First-principles data

Calculations on cuprite red copper oxide (-3% uniaxial deformation along [111]) with DFT-PBE yield a strain energy E_s of 0.016 meV atom⁻¹ and a uniaxial stress (+ tensile, − compressive) of -0.235 GPa. Calculations on Ba2ZrPbO6 (space group P4/mmm) ((110) in-plane biaxial strain of -1%) with PET-OMat-S (machine-learned potential) yield a volume of 16 Å³ per atom. Calculations on WZ aluminium arsenide ((0001) in-plane biaxial strain of +1%) with DFT-PBE yield a strain energy E_s of 2.111 meV atom⁻¹ and an average in-plane normal stress (+ tensile, − compressive) of 1.475 GPa. Experiment gives unstrained InN (zincblende, F-43m) a band gap of 0.61 eV (direct). Calculations on cubic indium mononitride (uniaxial strain ∥ [110]: +3%, transverse dimensions constant) with DFT-HSE06 yield a computed E_g^dir of 0.354 eV. With DFT-PBEsol, we obtain for Ti2CH (space group R-3m) a volume of 10 Å³ per atom. With DFT-r2SCAN, we obtain for TaTiCo6 (space group P-6m2) a formation energy from the elements of -0.1 eV atom⁻¹. Calculations on AgCuNiSn (space group R3m) (at 10 GPa) with DFT-r2SCAN yield a volume change of -6.747 %. Calculations on TaWCo6 (space group P-6m2) ((10-10) in-plane biaxial strain of +1%) with EAM (force field) yield a volume of 12 Å³ per atom.